Q: What does hybrid DFT (HSE06) give for La2AlInO6 (R-3) (remark: doubtful: it includes the strain energy of another functional's geometry)?
A: The mixing energy relative to LaAlO3 and LaInO3 in the R-3c structure is 26.35 meV/atom.